Relaxed structures from a DFT study of Co substituting for Si at the Σ5 (210)[001] symmetric tilt grain boundary in fluorite NiSi2

They can include metastable forms and reference structures, such as a clean host or a free molecule. Learned potentials proposed many of the starting structures, and made any amorphous part.

A periodic cell (CoNi84Si167), relaxed in r2SCAN with the first 42 atoms held:
252
Lattice="10.7722 0 0 5.3861 12.0437 0 0 0 25.7388" pbc="T T T"
Si 12.147 4.046 0.102
Si 4.014 4.057 0.12
Ni 2.696 5.966 0.09
Si 9.455 10.068 0.102
Si 12.093 10.079 0.12
Ni 10.775 11.988 0.09
Si 9.263 4.115 0.163
Si 6.57 10.136 0.163
Si 6.797 3.93 0.279
Si 14.876 9.952 0.279
Ni 10.621 0.058 0.409
Ni 7.928 6.08 0.409
Si 1.195 1.73 1.262
Si 4.316 1.717 1.298
Si 9.155 1.817 1.287
Si 12.395 7.739 1.298
Si 6.462 7.84 1.287
Si 9.274 7.751 1.262
Ni 6.696 1.787 1.36
Ni 4.003 7.809 1.36
Ni 10.716 3.628 1.915
Ni 8.023 9.65 1.915
Ni 5.268 3.761 1.99
Ni 13.347 9.783 1.99
Si 3.988 5.501 23.761
Si 6.817 5.533 23.784
Si 9.336 5.643 23.813
Si 12.13 5.596 23.805
Si 12.068 11.523 23.761
Si 9.437 11.618 23.805
Si 14.896 11.555 23.784
Si 6.643 11.665 23.813
Ni 5.478 3.757 24.126
Ni 10.667 3.772 24.136
Ni 7.974 9.794 24.136
Ni 13.557 9.779 24.126
Si 9.615 1.795 24.716
Si 6.922 7.817 24.716
Si 6.573 1.77 24.83
Si 3.88 7.792 24.83
Si 2.765 2.062 25.245
Si 10.844 8.084 25.245
Si 12.146 5.442 2.311
Si 3.989 5.643 2.294
Si 9.451 11.463 2.31
Si 12.066 11.662 2.295
Si 6.724 5.472 2.425
Si 9.374 5.473 2.358
Si 6.684 11.496 2.355
Si 14.806 11.492 2.427
Ni 2.706 1.208 3.019
Ni 10.786 7.227 3.015
Ni 8.157 1.221 3.209
Ni 5.466 7.24 3.228
Si 1.348 3.011 3.647
Si 6.719 2.992 3.6
Si 9.428 9.027 3.647
Si 14.799 9.015 3.598
Si 4.017 3.026 3.699
Si 9.461 3.013 3.739
Si 6.774 9.033 3.742
Si 12.096 9.045 3.698
Ni 8.109 4.836 4.197
Ni 2.667 4.865 4.151
Ni 5.426 10.859 4.2
Ni 10.741 10.882 4.155
Si 1.4 0.582 4.846
Si 4.034 0.605 4.838
Si 9.48 6.598 4.84
Si 12.114 6.629 4.838
Si 6.734 0.582 4.86
Si 9.48 0.584 4.881
Si 4.046 6.6 4.887
Si 6.783 6.597 4.91
Ni 5.387 2.376 5.497
Ni 10.851 2.377 5.507
Ni 8.168 8.39 5.508
Ni 13.467 8.404 5.489
Si 4.042 4.216 5.995
Si 6.754 4.184 6
Si 9.464 4.199 6.009
Si 12.168 4.215 6.01
Si 6.787 10.216 6.004
Si 9.475 10.232 6.017
Si 12.12 10.236 6.002
Si 14.839 10.204 5.997
Ni 10.812 5.982 6.645
Ni 13.484 11.998 6.62
Ni 5.403 5.962 6.681
Ni 8.124 12.006 6.656
Si 6.757 1.74 7.289
Si 9.458 1.728 7.251
Si 1.403 1.757 7.273
Si 4.087 1.757 7.312
Si 6.778 7.744 7.259
Si 4.058 7.773 7.286
Si 9.485 7.77 7.286
Si 12.16 7.785 7.31
Ni 5.449 9.579 7.746
Ni 2.736 3.594 7.784
Ni 8.119 3.57 7.755
Ni 10.815 9.61 7.807
Si 9.47 5.349 8.434
Si 12.145 5.367 8.45
Si 6.775 11.376 8.437
Si 14.858 11.361 8.402
Si 4.097 5.339 8.514
Si 6.749 5.317 8.482
Si 9.466 11.391 8.46
Si 12.19 11.375 8.459
Ni 10.807 1.106 9.037
Ni 5.449 1.097 9.113
Ni 8.117 7.109 9.054
Ni 13.499 7.12 9.086
Si 9.465 2.911 9.544
Si 6.789 8.942 9.542
Si 1.369 2.955 9.57
Si 4.098 8.952 9.645
Si 9.445 8.984 9.582
Si 6.803 2.928 9.651
Si 4.073 2.95 9.65
Si 12.212 9.005 9.729
Ni 13.579 10.761 10.121
Ni 10.793 4.739 10.245
Ni 5.44 4.701 10.276
Ni 8.105 10.78 10.255
Si 1.279 0.489 10.904
Si 4.141 0.498 10.91
Si 4.051 6.446 10.944
Si 9.392 6.525 10.915
Si 12.169 6.537 10.896
Si 6.82 0.295 11.016
Si 9.532 0.303 11.01
Si 6.845 6.38 10.976
Ni 2.641 2.239 11.271
Ni 8.204 2.219 11.275
Ni 5.518 8.255 11.255
Ni 10.722 8.316 11.293
Si 9.258 4.208 11.843
Si 6.531 10.244 11.847
Si 12.305 4.234 11.953
Si 9.587 10.27 11.994
Si 5.3 3.933 12.377
Co 13.028 9.826 12.375
Si 3.863 8.17 12.83
Si 4.103 1.91 13.009
Si 9.588 1.911 13.042
Si 6.711 1.962 12.964
Ni 13.434 6.107 12.951
Si 6.881 7.943 13.033
Ni 10.858 12.028 13.001
Si 1.267 2.061 13.131
Si 12.077 7.961 13.063
Ni 8.214 5.97 13.178
Si 9.357 8.11 13.169
Ni 5.441 11.944 13.257
Si 14.648 10.346 13.929
Si 3.733 4.308 14.143
Si 6.877 4.308 14.123
Si 9.634 4.221 14.165
Ni 12.14 4.218 14.22
Si 6.958 10.232 14.163
Si 11.86 10.246 14.204
Ni 9.426 10.259 14.254
Ni 5.345 8.454 14.708
Ni 2.79 2.234 14.841
Ni 8.121 2.4 14.782
Ni 10.807 8.253 14.925
Si 12.153 6.403 15.14
Si 3.97 6.631 15.089
Si 4.078 0.367 15.172
Si 9.453 0.532 15.218
Si 6.687 0.579 15.178
Si 6.707 6.606 15.201
Si 1.31 0.534 15.273
Si 9.366 6.548 15.292
Ni 5.35 4.821 15.86
Ni 13.419 10.857 15.899
Ni 10.68 4.805 16.074
Ni 7.97 10.828 16.096
Si 4.041 3.001 16.544
Si 6.713 3.02 16.503
Si 12.119 3.024 16.452
Si 9.387 9.051 16.497
Si 14.781 9.061 16.471
Si 9.383 3.002 16.602
Si 6.633 9.03 16.556
Si 12.116 9.028 16.561
Ni 5.393 1.167 17.016
Ni 7.984 7.204 17.048
Ni 13.482 7.187 16.988
Ni 10.729 1.182 17.063
Si 4.032 5.427 17.68
Si 6.653 5.43 17.696
Si 12.103 5.451 17.73
Si 12.105 11.449 17.711
Si 9.405 11.469 17.744
Si 14.752 11.455 17.699
Si 9.358 5.453 17.755
Si 6.672 11.47 17.778
Ni 2.683 3.649 18.343
Ni 7.997 3.646 18.361
Ni 5.304 9.662 18.358
Ni 10.757 9.669 18.359
Si 3.988 7.823 18.846
Si 12.117 7.831 18.844
Si 9.379 7.861 18.846
Si 1.323 1.84 18.857
Si 4.032 1.815 18.853
Si 6.686 1.803 18.865
Si 9.382 1.825 18.873
Si 6.673 7.845 18.872
Ni 8.044 0.036 19.512
Ni 2.679 0.064 19.543
Ni 5.34 6.05 19.508
Ni 10.748 6.089 19.525
Si 6.686 4.271 20.134
Si 9.394 4.293 20.108
Si 12.1 4.28 20.136
Si 6.701 10.31 20.106
Si 14.767 10.29 20.13
Si 4.001 4.254 20.152
Si 9.408 10.297 20.152
Si 12.084 10.277 20.158
Ni 5.358 2.424 20.639
Ni 10.734 2.459 20.619
Ni 13.438 8.443 20.634
Ni 8.035 8.475 20.619
Si 6.715 0.648 21.311
Si 1.337 0.706 21.334
Si 9.392 0.665 21.295
Si 4.02 6.668 21.307
Si 6.692 6.684 21.29
Si 9.416 6.726 21.331
Si 3.996 0.677 21.366
Si 12.068 6.699 21.357
Ni 2.664 4.906 21.945
Ni 8.063 4.929 21.896
Ni 5.37 10.948 21.894
Ni 10.749 10.926 21.952
Si 6.737 3.058 22.421
Si 9.39 3.104 22.408
Si 6.695 9.123 22.409
Si 14.814 9.078 22.419
Si 4.032 3.055 22.508
Si 12.071 3.087 22.502
Si 9.377 9.107 22.502
Si 12.115 9.073 22.508
Ni 2.649 1.311 23.135
Ni 8.067 1.271 23.11
Ni 5.373 7.291 23.11
Ni 10.729 7.332 23.133

A periodic cell (CoNi84Si167, net moment 1.7 μB), relaxed in r2SCAN with the first 42 atoms held:
252
Lattice="10.7722 0 0 5.3861 12.0437 0 0 0 25.7388" pbc="T T T"
Si 12.147 4.046 0.102
Si 4.014 4.057 0.12
Ni 2.696 5.966 0.09
Si 9.455 10.068 0.102
Si 12.093 10.079 0.12
Ni 10.775 11.988 0.09
Si 9.263 4.115 0.163
Si 6.57 10.136 0.163
Si 6.797 3.93 0.279
Si 14.876 9.952 0.279
Ni 10.621 0.058 0.409
Ni 7.928 6.08 0.409
Si 1.195 1.73 1.262
Si 4.316 1.717 1.298
Si 9.155 1.817 1.287
Si 12.395 7.739 1.298
Si 6.462 7.84 1.287
Si 9.274 7.751 1.262
Ni 6.696 1.787 1.36
Ni 4.003 7.809 1.36
Ni 10.716 3.628 1.915
Ni 8.023 9.65 1.915
Ni 5.268 3.761 1.99
Ni 13.347 9.783 1.99
Si 3.988 5.501 23.761
Si 6.817 5.533 23.784
Si 9.336 5.643 23.813
Si 12.13 5.596 23.805
Si 12.068 11.523 23.761
Si 9.437 11.618 23.805
Si 14.896 11.555 23.784
Si 6.643 11.665 23.813
Ni 5.478 3.757 24.126
Ni 10.667 3.772 24.136
Ni 7.974 9.794 24.136
Ni 13.557 9.779 24.126
Si 9.615 1.795 24.716
Si 6.922 7.817 24.716
Si 6.573 1.77 24.83
Si 3.88 7.792 24.83
Si 2.765 2.062 25.245
Si 10.844 8.084 25.245
Si 12.138 5.445 2.297
Si 3.985 5.643 2.282
Si 9.441 11.467 2.308
Si 12.064 11.664 2.297
Si 6.72 5.473 2.426
Si 9.373 5.472 2.359
Si 6.679 11.495 2.369
Si 14.804 11.493 2.426
Ni 2.695 1.208 3.02
Ni 10.777 7.229 3.015
Ni 8.162 1.215 3.218
Ni 5.458 7.244 3.22
Si 6.726 2.992 3.589
Si 9.42 9.031 3.646
Si 14.791 9.016 3.602
Si 4.007 3.026 3.687
Si 9.458 3.016 3.745
Si 12.109 3.009 3.658
Si 6.76 9.042 3.739
Si 12.083 9.048 3.692
Ni 2.657 4.872 4.119
Ni 10.727 10.888 4.141
Ni 8.106 4.842 4.196
Ni 5.409 10.863 4.206
Si 4.018 0.612 4.842
Si 9.468 6.605 4.845
Si 12.099 6.617 4.838
Si 1.379 0.602 4.868
Si 6.727 0.572 4.862
Si 9.463 0.582 4.914
Si 4.033 6.603 4.87
Si 6.784 6.61 4.894
Ni 5.398 2.377 5.461
Ni 10.833 2.381 5.52
Ni 8.151 8.411 5.5
Ni 13.446 8.396 5.486
Si 4.061 4.232 5.941
Si 6.751 4.183 5.994
Si 9.457 4.198 6.018
Si 12.162 4.221 6.002
Si 6.757 10.23 6.016
Si 12.091 10.226 5.985
Si 14.805 10.207 5.992
Si 9.449 10.257 6.004
Ni 5.412 5.978 6.65
Ni 10.793 5.978 6.653
Ni 8.09 12.031 6.654
Ni 13.439 11.979 6.657
Si 6.744 7.77 7.237
Si 9.43 1.726 7.26
Si 4.074 1.774 7.278
Si 6.736 1.759 7.273
Si 4.033 7.755 7.275
Si 9.454 7.77 7.275
Si 12.131 7.758 7.304
Si 1.366 1.84 7.39
Ni 2.811 3.639 7.682
Ni 5.389 9.58 7.743
Ni 8.111 3.575 7.761
Ni 10.777 9.615 7.774
Si 9.432 5.383 8.438
Si 6.742 11.381 8.418
Si 9.43 11.413 8.438
Si 6.733 5.328 8.463
Si 12.112 5.257 8.501
Si 4.092 5.357 8.481
Si 14.77 11.313 8.457
Si 12.144 11.363 8.496
Ni 10.696 1.005 9.034
Ni 8.056 7.155 9.032
Ni 5.411 1.123 9.077
Ni 13.473 7.124 9.079
Si 9.566 2.953 9.537
Si 6.742 8.976 9.534
Si 6.785 2.939 9.63
Si 3.952 2.984 9.609
Co 12.076 3.015 9.565
Si 4.067 8.949 9.632
Si 9.405 9.002 9.562
Si 12.101 8.973 9.636
Ni 8.084 10.793 10.24
Ni 5.42 4.708 10.257
Ni 10.662 4.894 10.308
Ni 13.476 10.707 10.271
Si 1.267 0.543 10.83
Si 6.735 0.432 10.924
Si 4.119 0.516 10.895
Si 4.022 6.443 10.923
Si 6.801 6.405 10.947
Si 12.15 6.568 10.89
Si 9.495 0.348 10.953
Si 9.286 6.57 10.951
Ni 2.66 2.209 11.317
Ni 8.2 2.25 11.251
Ni 5.487 8.284 11.265
Ni 10.667 8.318 11.27
Si 6.512 10.3 11.832
Si 9.162 4.246 11.853
Si 12.24 4.225 11.86
Si 9.573 10.291 11.961
Si 5.272 3.931 12.352
Si 13.372 9.969 12.376
Ni 13.452 6.056 12.928
Ni 5.42 0.041 12.993
Si 4.087 1.924 13.021
Si 9.574 1.907 13.026
Si 6.709 1.978 12.957
Si 4 7.985 12.963
Si 6.873 7.952 13.036
Si 12.141 7.97 12.992
Si 1.292 2.074 13.14
Si 9.341 8.107 13.148
Ni 8.183 5.968 13.285
Ni 5.505 12.004 13.292
Si 9.684 4.196 14.145
Si 6.847 4.286 14.124
Si 6.986 10.232 14.144
Si 14.942 10.313 14.131
Ni 12.136 4.216 14.17
Si 3.75 4.295 14.156
Ni 9.454 10.251 14.225
Si 11.842 10.306 14.18
Ni 8.121 2.396 14.78
Ni 5.421 8.419 14.784
Ni 2.805 2.257 14.868
Ni 10.876 8.266 14.856
Si 12.171 6.383 15.132
Si 4.092 0.374 15.164
Si 6.711 0.573 15.172
Si 9.463 0.55 15.23
Si 4.008 6.592 15.168
Si 6.771 6.572 15.227
Si 1.349 0.549 15.293
Si 9.423 6.559 15.29
Ni 5.364 4.813 15.884
Ni 13.448 10.83 15.89
Ni 10.704 4.794 16.072
Ni 7.997 10.82 16.082
Si 1.357 3.02 16.463
Si 6.728 3.014 16.51
Si 9.436 9.043 16.465
Si 14.808 9.032 16.518
Si 4.063 2.993 16.567
Si 9.394 3.001 16.596
Si 6.697 9.021 16.601
Si 12.136 9.008 16.559
Ni 5.416 1.152 17.009
Ni 13.49 7.17 17.002
Ni 10.739 1.176 17.067
Ni 8.051 7.197 17.067
Si 4.046 5.413 17.701
Si 6.688 5.431 17.701
Si 12.117 5.436 17.736
Si 12.127 11.435 17.702
Si 9.424 11.458 17.739
Si 14.769 11.451 17.705
Si 9.39 5.438 17.761
Si 6.69 11.461 17.769
Ni 2.694 3.636 18.355
Ni 8.014 3.639 18.362
Ni 5.32 9.658 18.371
Ni 10.775 9.658 18.353
Si 12.128 7.822 18.85
Si 1.33 1.832 18.863
Si 4.05 1.803 18.854
Si 6.7 1.796 18.865
Si 9.395 1.819 18.876
Si 4.003 7.815 18.862
Si 6.704 7.839 18.877
Si 9.41 7.854 18.863
Ni 8.054 0.028 19.509
Ni 2.69 0.055 19.537
Ni 5.36 6.049 19.507
Ni 10.769 6.075 19.534
Si 6.7 4.265 20.134
Si 9.405 4.285 20.112
Si 12.113 4.268 20.146
Si 6.713 10.308 20.115
Si 9.421 10.29 20.145
Si 14.778 10.286 20.138
Si 4.015 4.25 20.159
Si 12.094 10.273 20.158
Ni 5.369 2.419 20.639
Ni 10.741 2.451 20.626
Ni 13.446 8.439 20.637
Ni 8.05 8.473 20.625
Si 6.724 0.643 21.309
Si 1.346 0.699 21.333
Si 9.397 0.66 21.297
Si 4.031 6.665 21.308
Si 6.703 6.682 21.296
Si 9.425 6.721 21.331
Si 4.002 0.674 21.365
Si 12.08 6.694 21.364
Ni 2.675 4.902 21.949
Ni 8.069 4.925 21.898
Ni 5.377 10.947 21.9
Ni 10.754 10.925 21.949
Si 6.741 3.056 22.424
Si 9.394 3.098 22.41
Si 6.702 9.119 22.41
Si 14.819 9.076 22.423
Si 4.04 3.051 22.508
Si 12.075 3.085 22.506
Si 9.383 9.108 22.506
Si 12.118 9.072 22.508
Ni 2.654 1.31 23.134
Ni 8.069 1.269 23.111
Ni 5.376 7.29 23.11
Ni 10.732 7.331 23.134

A slab (CoNi84Si167, net moment 0.5 μB), relaxed in r2SCAN with the first 42 atoms held:
252
Lattice="10.7722 0 0 5.3861 12.0437 0 0 0 38.74" pbc="T T F"
Si 4.012 5.509 17.195
Si 6.872 5.541 17.186
Si 9.374 5.605 17.165
Si 12.158 5.59 17.237
Si 12.091 11.531 17.195
Si 6.681 11.626 17.165
Si 9.465 11.612 17.237
Si 14.951 11.562 17.186
Ni 5.518 3.776 17.561
Ni 10.69 3.77 17.592
Ni 7.997 9.792 17.592
Ni 13.597 9.798 17.561
Si 9.658 1.778 18.172
Si 6.965 7.8 18.172
Si 6.601 1.78 18.279
Si 3.908 7.803 18.279
Si 2.777 2.06 18.673
Si 10.856 8.082 18.673
Si 12.164 4.05 19.293
Si 4.039 4.059 19.288
Ni 2.717 5.968 19.281
Si 9.471 10.072 19.293
Si 12.118 10.081 19.288
Ni 10.796 11.989 19.281
Si 9.286 4.133 19.361
Si 6.593 10.155 19.361
Si 6.804 3.947 19.474
Si 14.883 9.969 19.474
Ni 10.624 0.05 19.753
Ni 7.931 6.073 19.753
Si 1.223 1.742 20.458
Si 4.324 1.721 20.476
Ni 6.716 1.801 20.549
Si 9.167 1.834 20.487
Si 12.403 7.743 20.476
Ni 4.023 7.823 20.549
Si 9.302 7.764 20.458
Si 6.474 7.856 20.487
Ni 10.736 3.636 21.116
Ni 8.043 9.658 21.116
Ni 5.267 3.76 21.173
Ni 13.346 9.782 21.173
Si 9.518 1.739 6.509
Si 6.822 7.76 6.507
Si 1.122 2.016 6.762
Si 9.196 8.043 6.765
Ni 8.137 5.955 7.137
Ni 5.445 11.975 7.137
Si 9.697 4.137 7.479
Si 6.624 4.197 7.549
Si 7.006 10.157 7.478
Si 14.702 10.218 7.548
Si 4.1 4.178 7.63
Si 12.178 10.201 7.631
Ni 12.169 4.109 7.697
Ni 9.482 10.134 7.698
Ni 8.036 2.371 8.143
Ni 5.342 8.393 8.142
Ni 2.887 2.255 8.202
Ni 10.965 8.276 8.202
Si 12.218 6.392 8.549
Si 4.14 0.371 8.55
Si 6.697 0.512 8.589
Si 4.003 6.533 8.588
Si 1.442 0.542 8.798
Si 9.408 0.558 8.764
Si 6.714 6.581 8.765
Si 9.521 6.563 8.798
Ni 5.394 4.84 9.513
Ni 10.762 4.782 9.516
Ni 8.069 10.804 9.516
Ni 13.472 10.862 9.513
Si 1.409 3.007 9.841
Si 9.488 9.029 9.842
Si 6.737 3.007 9.9
Si 9.412 2.985 9.895
Si 4.044 9.029 9.899
Si 6.718 9.007 9.894
Si 4.094 2.992 9.952
Si 12.173 9.013 9.952
Ni 5.423 1.169 10.507
Ni 13.502 7.191 10.507
Ni 10.792 1.21 10.558
Ni 8.099 7.233 10.557
Si 4.044 5.434 11.184
Si 6.761 5.443 11.184
Si 9.428 5.427 11.175
Si 12.161 5.43 11.155
Si 6.735 11.449 11.175
Si 9.468 11.451 11.155
Si 12.123 11.456 11.185
Si 14.839 11.464 11.184
Ni 8.085 3.613 11.748
Ni 5.392 9.634 11.747
Ni 2.723 3.621 11.784
Ni 10.803 9.643 11.785
Si 1.362 1.84 12.322
Si 4.072 1.803 12.291
Si 6.748 1.801 12.296
Si 9.443 1.827 12.323
Si 4.055 7.823 12.296
Si 6.75 7.849 12.322
Si 12.151 7.825 12.291
Si 9.441 7.862 12.321
Ni 2.72 0.043 12.957
Ni 8.092 0.036 12.978
Ni 5.399 6.058 12.978
Ni 10.799 6.065 12.957
Si 6.737 4.249 13.524
Si 9.454 4.261 13.517
Si 6.761 10.283 13.516
Si 14.816 10.271 13.523
Si 4.058 4.248 13.581
Si 12.136 4.256 13.565
Si 9.444 10.278 13.565
Si 12.137 10.27 13.581
Ni 5.41 2.419 14.077
Ni 10.777 2.452 14.102
Ni 13.489 8.441 14.076
Ni 8.084 8.474 14.102
Si 1.378 0.691 14.747
Si 9.43 0.666 14.745
Si 6.737 6.688 14.745
Si 9.458 6.713 14.747
Si 6.757 0.647 14.756
Si 4.039 0.673 14.778
Si 4.064 6.669 14.756
Si 12.119 6.694 14.778
Ni 8.098 4.904 15.271
Ni 5.405 10.926 15.271
Ni 2.702 4.897 15.369
Ni 10.781 10.919 15.37
Si 4.079 3.054 15.94
Si 6.773 3.056 15.857
Si 9.422 3.098 15.859
Si 4.08 9.078 15.856
Si 6.729 9.12 15.859
Si 12.159 9.075 15.94
Si 12.105 3.088 15.955
Si 9.412 9.11 15.955
Ni 2.688 1.305 16.555
Ni 8.096 1.273 16.566
Ni 5.403 7.295 16.565
Ni 10.767 7.327 16.555
Si 12.159 5.447 21.509
Si 3.999 5.646 21.485
Si 9.463 11.473 21.502
Si 12.083 11.671 21.482
Si 9.382 5.47 21.586
Si 6.691 11.494 21.583
Si 6.714 5.463 21.666
Si 14.791 11.486 21.663
Ni 2.716 1.217 22.195
Ni 10.796 7.234 22.197
Ni 8.158 1.23 22.427
Ni 5.461 7.247 22.424
Si 1.356 3.014 22.843
Si 6.722 3.004 22.785
Si 9.437 9.031 22.837
Si 14.8 9.025 22.781
Si 4.018 3.033 22.881
Si 9.464 3.028 22.934
Si 6.767 9.046 22.928
Si 12.095 9.051 22.875
Ni 8.105 4.831 23.446
Ni 2.674 4.866 23.371
Ni 5.412 10.856 23.435
Ni 10.753 10.891 23.353
Si 1.388 0.6 24.014
Si 4.04 0.623 24.002
Si 9.471 6.615 24.019
Si 12.114 6.636 24.011
Si 6.739 0.59 24.08
Si 9.475 0.592 24.111
Si 4.048 6.608 24.082
Si 6.778 6.61 24.108
Ni 13.464 8.414 24.648
Ni 5.389 2.393 24.651
Ni 10.851 2.394 24.69
Ni 8.154 8.406 24.68
Si 4.053 4.213 25.203
Si 6.744 4.177 25.237
Si 9.461 4.19 25.247
Si 12.165 4.218 25.234
Si 6.777 10.22 25.225
Si 9.452 10.25 25.194
Si 12.128 10.24 25.18
Si 14.821 10.203 25.221
Ni 10.802 6 25.806
Ni 8.11 12.034 25.785
Ni 5.404 5.977 25.882
Ni 13.477 11.997 25.878
Si 4.053 7.796 26.446
Si 12.144 7.786 26.444
Si 1.397 1.764 26.468
Si 4.084 1.759 26.46
Si 6.737 1.77 26.466
Si 9.452 1.757 26.45
Si 6.766 7.779 26.453
Si 9.46 7.775 26.461
Ni 8.1 3.544 27.016
Ni 2.758 3.573 27.018
Ni 5.421 9.58 26.983
Ni 10.794 9.61 26.954
Si 9.423 5.379 27.601
Si 12.167 5.386 27.608
Si 6.742 11.404 27.583
Si 9.452 11.404 27.582
Si 6.76 5.335 27.684
Si 4.076 5.357 27.69
Si 12.158 11.361 27.677
Si 14.837 11.359 27.676
Ni 5.427 1.121 28.244
Ni 10.793 1.119 28.188
Ni 8.099 7.152 28.214
Ni 13.499 7.176 28.205
Si 1.341 2.932 28.809
Si 9.429 8.964 28.798
Si 12.074 8.998 28.766
Si 4.059 2.914 28.896
Si 9.451 2.897 28.858
Si 6.737 8.926 28.863
Si 4.133 8.985 28.869
Si 6.785 2.936 28.952
Ni 10.781 4.733 29.229
Ni 8.083 10.754 29.233
Ni 5.424 4.705 29.412
Ni 13.502 10.721 29.412
Si 3.985 0.471 30.013
Si 4.171 6.507 30.015
Si 6.838 0.481 30.061
Si 9.508 0.489 30.096
Si 6.798 6.516 30.103
Si 12.025 6.46 30.104
Si 1.226 0.372 30.234
Si 9.35 6.429 30.24
Ni 10.716 8.321 30.505
Co 13.394 8.294 30.549
Ni 2.578 2.232 30.552
Ni 8.191 2.303 30.631
Ni 5.444 8.319 30.634
Si 9.585 4.099 31.183
Si 12.034 4.093 31.187
Si 6.882 10.106 31.186
Si 9.351 10.128 31.172
Si 12.08 10.115 31.234
Si 4.09 3.964 31.263
Ni 2.785 5.812 31.615
Ni 10.773 11.946 31.661
Si 6.48 1.942 32.051
Si 4.109 1.735 32.295
Si 4.019 7.584 32.273
